Compound  System  Functional  Remark  Shortest bond length Si-N [Å]  Longest bond length Si-N [Å]  Bond length Si-F (to the adsorbate) [Å]
bare β-Si₃N₄ (0001) surface  surface Si atom (bonded to 3 N, and to F of the adsorbate; 0.4 Å below the adsorbate-free surface's top heavy atom) beside reacted BF3 (split into BF2 (on N and Si) and F (on Si)), coverage 0.67 per nm²  r2SCAN+rVV10  the surface is metastable, as it has a lower form; other products may be lower  1.60  1.76  1.84